First-principles data

Crystal, Symmetry, experiment, Functional, Shear modulus [GPa], Young's modulus [GPa]
ScHf2PtGeSi, No. 63, -, DFT (r2SCAN), 64, 167
Mn-Ir-Ga compound MnIr3Ga2, No. 71, -, DFT (r2SCAN), 101, 265
ScAlO3, P63cm, "ScAlO3 (perovskite, Pnma): shear modulus = 140 GPa (isotropic aggregate value)", DFT (r2SCAN), 112, 283
Ta4Ag3Al4C2 (tantalum silver aluminum carbide), No. 6, -, DFT (r2SCAN), 76, 196
TiTa(PO4)3, No. 148, -, DFT (r2SCAN), 45, 113
ThFeB4 (thorium iron boride), No. 55, -, DFT (r2SCAN), 162, 382
Ag2HfCl6, P-31m, -, r2SCAN+rVV10, 9, 26
wurtzite BeS, -, -, DFT (r2SCAN), 69, 167
Hf2Ta2Ni4ZnSn3, No. 111, -, DFT (r2SCAN), 87, 218
Ta-Ru-Sn compound Ta3Ru8Sn5, No. 8, -, DFT (r2SCAN), 88, 229
La3AlTiS7 (lanthanum aluminum titanium sulfide), No. 173, -, DFT (r2SCAN), 30, 77
Hf-Ni-Pd compound Hf2Ni3Pd3, No. 156, -, DFT (r2SCAN), 91, 238
CsSc3Ru2Sn, I4/mmm, -, DFT-PBEsol, 21, 51
Zr8Ge8Sb2AsTe5, No. 35, -, DFT (r2SCAN), 65, 160
CuAlP4 (copper aluminum phosphide), No. 14, -, DFT (r2SCAN), 50, 126
CoAlO3 (cobalt aluminum oxide), No. 12, -, DFT (r2SCAN), 103, 264